Simulation summary

Crystal & Space group & Method & Remark & Energy of mixing from Au and Ag in the Fm-3m structure [meV/atom] \\
\hline
L10 AgAu & P4/mmm & PW91 & doubtful: it includes the strain energy of another functional's geometry & -62.67 \\